Calculated properties

Q: What does PBEsol at r2SCAN's lattice give for substitutional germanium on the aluminum site paired with substitutional carbon on the oxygen site in sapphire (alumina) (defect charge +1, C1 point symmetry)?
A: The length of the defect's C-Ge bond is 1.857 Å.